First-principles data

[PBE] B1 calcium telluride: low-frequency dielectric constant = 13.0
[PBE+D3(BJ)] Br1 Cl1 In2 O2 (Pmm2, No. 25), +0.75% shear deformation between [100] and [001]: low-frequency dielectric constant = 8.0
[PBE] Al3 In1 P4 (Amm2, No. 38): low-frequency dielectric constant = 11.2
[AM05] rock-salt sodium iodide: low-frequency dielectric constant = 8.3 [measured: static permittivity 7.26 (NaCl type, infrared reflectivity oscillator fit)]